Simulation summary

| formula | symmetry | case | functional | result |
|---|---|---|---|---|
| Ge(TeO3)2 | P2_1/c, monoclinic | - | r2SCAN+rVV10 | net magnetic moment 0.00 μB/atom |
| NaLi2BaYCd2Sb4 | P21/m | temperature: 600, bands: hse06, carriers: electrons, doping: 19 | AMSET without the carriers' screening of phonons (r2SCAN's bands fitted to HSE06's, with spin-orbit coupling) | mobility of electrons at 600 K by AMSET 28 cm²/(V s); mobility of electrons at 600 K by AMSET along the second-best axis 28 cm²/(V s); share of polar phonons in the pure crystal's scattering of electrons at 600 K 97 %; rate at which polar phonons scatter electrons in the pure crystal at 600 K 125.0 per ps; mobility with 10¹⁹ electrons per cm³ at 600 K by AMSET 26 cm²/(V s); conductivity with 10¹⁹ electrons per cm³ at 600 K by AMSET 42 S/cm |
| Mo2Os7C | P-6m2 | - | DFT-r2SCAN | shear modulus 232 GPa; Young's modulus 582 GPa |
| Ti2CN | R-3m, rhombohedral | spin-orbit: if heavy | DFT-r2SCAN | phonon-limited resistivity at 300 K along the best direction in r2SCAN, with any correction for spin-orbit coupling 12.73 μΩ cm; ratio of the highest to the lowest resistivity by direction in r2SCAN, with any correction for spin-orbit coupling 1.06; phonon-limited resistivity at 77 K by Ziman's formula in r2SCAN, with any correction for spin-orbit coupling 0.59 μΩ cm; rise of the phonon-limited resistivity with temperature at 300 K in r2SCAN, with any correction for spin-orbit coupling 0.498 % per K; Drude lifetime of the electrons at 300 K in r2SCAN, with any correction for spin-orbit coupling 9.4 fs; plasma energy in r2SCAN, with any correction for spin-orbit coupling 6.33 eV |